Calculated properties

crystal	symmetry	system	method	remark	result
hexagonal Sn3Cu2	P63/mmc	-	MS-PBEl	-	DOS within ~0.4 eV of E_F 0.395 states/eV per atom
hexagonal Ag6Sr2Ba	P6/mmm	-	PET-OMat-S (machine-learned potential)	-	Hill shear modulus 14.11 GPa; E_Hill 36.90 GPa; elastic constant C11 62.92 GPa; elastic constant C12 37.36 GPa; elastic constant C13 20.25 GPa; elastic constant C33 32.59 GPa
monoclinic AlAg2Te3	Cc	neutral vacant aluminum site (VAl), pure-element reservoirs, 36-atom supercell	r2SCAN meta-GGA	doubtful: it includes the strain energy of another functional's geometry	ΔE_f 2.64 eV
monoclinic NiCo3Rh2	C2/m	-	DFT (PBEsol)	-	average volume per atom 11.6 Å³ per atom
orthorhombic La7Sr	Immm	(1 0 0) slab, 9.2 Å thick film	r2SCAN meta-GGA	-	E_surf 0.75 J/m^2
tetragonal Cu2AgY5	I4/mcm	neutral copper self-interstitial (Cu_i), pure-element reservoirs, 32-atom supercell	r2SCAN meta-GGA	-	ΔE_f 0.36 eV
orthorhombic Al2Fe3	Fdd2	(0 1 0) slab, 12.3 Å thick film	r2SCAN meta-GGA	doubtful: the cells may differ in a second way, such as a distortion that only some of them made, so their differences needn't come from the stated change	E_vac − E_F 4.36 eV
monoclinic NiInAg2F8	P2/m	neutral indium antisite on the silver site (InAg), 24-atom supercell	r²SCAN+rVV10	-	DOS within ~0.4 eV of E_F 0.018 states/eV per atom; net spin magnetic moment per cell 4.002 Bohr magnetons; max. atomic spin moment m_s 1.767 Bohr magnetons
monoclinic ordered YNiAl1.5Ga0.5	Cm	-	r2SCAN meta-GGA	-	average nearest-neighbor distance around Ga (CN = 4) 2.522 Å; average nearest-neighbor distance around Al (CN = 4) 2.503 Å
tetragonal NiHf2Si2	P4/mbm	(1 0 0) slab, 12.3 Å thick film	DFT (PBEsol)	-	DOS within ~0.2 eV of E_F 0.449 states/eV per atom
tetragonal GdCsTe4	P4/nbm	(1 0 0) slab, 13.5 Å thick film	LDA+U	-	max. atomic spin moment m_s 6.920 Bohr magnetons
tetragonal NiHfY	P4/nmm	(1 0 1) slab, 14.6 Å thick film	r²SCAN+rVV10	-	DOS within ~0.2 eV of E_F 0.911 states/eV per atom
orthorhombic PtCa2O4	Pbam	fluorine atom occupying an oxygen lattice site (FO) (next to 2 Pt), sublattice concentration 1/16	HSE06 hybrid DFT	-	substitution energy -0.74 eV
ScPtAgIn	F-43m	(110) surface, 4.7 Å film	r2SCAN meta-GGA	-	E_surf 1.12 J/m^2
rhombohedral GeSbSe3	R-3	-	r²SCAN+D3(BJ)	-	direction-averaged hole mass m_h (harmonic mean) 0.378 m_e; Hill shear modulus 15.64 GPa; E_Hill 39.85 GPa; elastic constant C11 79.70 GPa; elastic constant C12 28.61 GPa; elastic constant C13 12.73 GPa
rhombohedral RhV3Hf2	R-3m	neutral vacant vanadium site (Va_V), 24-atom supercell	r2SCAN meta-GGA	-	DOS within ~0.4 eV of E_F 0.977 states/eV per atom
Pb8Se5Te3	R-3m	neutral Se vacancy (site 3 of 3), 48-atom cell	HSE06 hybrid DFT	-	theoretical largest E_g near the Fermi energy 0.469 eV; theoretical occupied-unoccupied gap 0.427 eV
trigonal ordered BeCd0.25Zn0.75Te2	P3m1	bismuth atom occupying a zinc lattice site (BiZn) (site 2 of 3), x_Bi = 16.7%	HSE06 hybrid DFT	doubtful: the moment doesn't fit the electron count, so bands are partly filled on this k-mesh	theoretical occupied-unoccupied gap 0.000 eV; net spin magnetic moment per cell 0.778 Bohr magnetons; max. atomic spin moment m_s 0.235 Bohr magnetons
monoclinic Ag3PdSc3O8	C2/m	neutral vacant silver site (VAg) (site 2 of 2), 30-atom supercell	r2SCAN meta-GGA	doubtful	net spin magnetic moment per cell 0.447 Bohr magnetons; max. atomic spin moment m_s 0.093 Bohr magnetons
tetragonal AlZn7Ba2	P-4m2	gold atom occupying a zinc lattice site (AuZn) (site 4 of 5), x_Au = 7.14%	optB88-vdW	-	DOS within ~0.4 eV of E_F 0.600 states/eV per atom
orthorhombic AgS2	Fmmm	nanosheet, 3 monolayers	HSE06+D3(BJ)	-	DOS within ~0.2 eV of E_F 0.077 states/eV per atom
tetragonal Rh5Hf4Sc	P4/mmm	(1 1 0) slab, 6.9 Å thick film	HISS	-	theoretical bandgap 0.00 eV
monoclinic HgAgRbSe2	C2/m	magnesium atom occupying a silver lattice site (MgAg), sublattice concentration 1/6	DFT-LDA	-	theoretical occupied-unoccupied gap 0.000 eV
tetragonal Rh2MnMg	P4/mmm	neutral manganese antisite on the rhodium site (MnRh), 32-atom supercell	DFT (PBEsol)	-	DOS within ~0.4 eV of E_F 0.639 states/eV per atom; spin polarization ratio near the Fermi energy -0.50 %; net spin magnetic moment per cell 3.893 Bohr magnetons; max. atomic spin moment m_s 3.469 Bohr magnetons